Simulation summary

Q: What does HSE06 give for a (110)-oriented film of Al₂SbBi (thickness ≈ 9 Å)?
A: The E_vac − E_CBM is 3.9 eV.

Task: estimate the r2SCAN result for the (100) surface of Pb3CdS4 (Imm2) (10.1 Å film).
Answer: E_vac − E_CBM 4.1 eV

Q: What does HISS+SOC give for the (010) face of lithium barium zirconium sulfide (Li₂Ba₂ZrS₅) (C2/m, #12) (4.0-Å-thick slab)?
A: The E_vac − E_CBM is 2.4 eV.

Task: estimate the vdW-DF2 result for the (100) face of Zn₂GaPN₄ (I4̄, #82) (11.1-Å-thick slab).
Answer: E_vac − E_CBM 5.9 eV

Task: estimate the TM result for the (112̄0) face of ScTlGeBr₆ (P312, #149) (14.0-Å-thick slab).
Answer: E_vac − E_CBM 3.6 eV

Q: What does PBEsol give for the (0001) face of tin ditelluride (P3̄m1, #164) (5.7-Å-thick slab)?
A: The E_vac − E_CBM is 5.3 eV.

Q: What does HSE06 give for the (100) surface of LiCaBi (Pnma) (11.5 Å film)?
A: The E_vac − E_CBM is 2.8 eV.

Task: estimate the r2SCAN result for the (110) surface of KSrRhH6 (F-43m) (8.1 Å film).
Answer: E_vac − E_CBM 1.9 eV

Task: estimate the HSE06 result for a neutral Te-on-S antisite (next to 1 Sn and 2 Te) in a sheet of SnTeS4 (36-atom cell) (remark: doubtful).
Answer: E_vac − E_CBM 4.9 eV

Task: estimate the WC result for the (100) face of copper indium aluminum telluride (Cu₂InAlTe₄) (I4̄2m, #121) (6.1-Å-thick slab).
Answer: E_vac − E_CBM 3.6 eV

Q: What does BEEF-vdW give for a freestanding sheet of Sn₅S₂Se₈ (C2/m, #12) (2 ML)?
A: The E_vac − E_CBM is 5.4 eV.

Task: estimate the HSE06 result for the (100) surface of Li2AgAsS4 (I-42m) (5.5 Å film).
Answer: E_vac − E_CBM 3.5 eV

Q: What does r2SCAN give for the (010) surface of Pb3SeTe2 (Pmmn) (9.5 Å film)?
A: The E_vac − E_CBM is 3.6 eV.

Q: What does PBEsol give for the (010) face of sodium bismuth oxide (Na₃BiO₄) (P2/c, #13) (13.4-Å-thick slab)?
A: The E_vac − E_CBM is 3.7 eV.

Task: estimate the r2SCAN result for the (010) face of SrHOBr (C2/m, #12) (6.4-Å-thick slab).
Answer: E_vac − E_CBM 1.3 eV

Task: estimate the HSE06 result for the (112̄0) face of BaCuBi intermetallic (P6̄m2, #187) (6.9-Å-thick slab).
Answer: E_vac − E_CBM 3.1 eV

Task: estimate the HISS result for a freestanding sheet of In₂SeS (Imm2, #44) (1L nanosheet).
Answer: E_vac − E_CBM 4.1 eV

Task: estimate the HISS+SOC result for the (100) face of barium magnesium arsenide (BaMg₂As₂) (I4/mmm, #139) (4.3-Å-thick slab).
Answer: E_vac − E_CBM 2.3 eV

Task: estimate the HSE06 result for the (110) face of sodium thallium aluminum fluoride (NaTl₂AlF₆) (Fm3̄m, #225) (11.7-Å-thick slab).
Answer: E_vac − E_CBM 2.3 eV

Q: What does HISS+SOC give for the (101) face of Rb₂TeO₂F₄ (I4/m, #87) (5.1-Å-thick slab)?
A: The E_vac − E_CBM is 1.7 eV.

Q: What does TASK give for the (100) surface of NaO2Cl (C2/c) (5.8 Å film)?
A: The E_vac − E_CBM is 0.9 eV.

Task: estimate the TASK result for the (0001) face of GeSi₅ (R32, #155) (12.7 Å thick hydrogen-passivated film).
Answer: E_vac − E_CBM 3.4 eV

Q: What does r2SCAN give for the (100) face of rubidium iridium oxide (Rb₄IrO₄) (I4/m, #87) (4.1-Å-thick slab) (remark: not the ground state)?
A: The E_vac − E_CBM is 1.1 eV.

Q: What does LDA give for the (112̄0) face of Sr₂CN₂F₂ (P3̄m1, #164) (6.0-Å-thick slab)?
A: The E_vac − E_CBM is 1.6 eV.